Simulation summary

HfTiS2Se2 in Pm, No. 6, nanosheet, 1 ML / rev-vdW-DF2 (remark: doubtful: the gap is so narrow that the bands may be crossed or inverted) / theoretical VBM–CBM gap: 0.1 eV
Pb5CdS6 (10-10) in P-3m1, No. 164, film thickness 10.7 Å / HISS+SOC / theoretical VBM–CBM gap: 1.3 eV
Bi2SbTe in R-3m, No. 166 / SOGGA / theoretical VBM–CBM gap: 0.0 eV
SrAgTeF in P4/nmm, No. 129 / RS-DDH / theoretical VBM–CBM gap: 2.3 eV
Ta5Rh in Cmmm, (010) surface, 13.6 Å film / HSE06 / theoretical VBM–CBM gap: 0.0 eV
Mg2SeI2 in P-3m1, No. 164, nanosheet, 3 monolayers / r²SCAN+D3(BJ) / theoretical VBM–CBM gap: 3.1 eV
KNOF2 in Pnma, No. 62 / r²SCAN / theoretical VBM–CBM gap: 3.7 eV
Zr2N (101) in I41/amd, No. 141, film thickness 8.1 Å / BEEF-vdW / theoretical VBM–CBM gap: 0.0 eV
ZnSiN2 in I-42d / evGW0@PBEsol / theoretical VBM–CBM gap: 4.7 eV
PuOs2Si2 in I4/mmm, No. 139 / r²SCAN / theoretical VBM–CBM gap: 0.0 eV
MgCd2O3 in Cc, No. 9 / LDA / theoretical VBM–CBM gap: 0.6 eV
LaRuSn3 in I4mm, No. 107 / HSE06 / theoretical VBM–CBM gap: 0.0 eV; vs measured: LaRuSn3 (Pr3Rh4Sn13 type, Pm-3n): band gap 0 eV (a metal, no gap)